Mg3ZnO4 (space group Pm-3m) was studied in HSE06, where its calculated band gap equals 4.26 eV.
SnO2 (space group Fdd2) was studied in HSE06, where its calculated band gap equals 3.79 eV. Measurements on SnO2 (rutile, P42/mnm) find a band gap of 3.7 eV.
Within HSE06, CuInTeS (space group Cc) is found to have a calculated band gap of 1.05 eV.
CeHf7O16 (space group P-1) was studied in HSE06, where its calculated band gap equals 3.83 eV.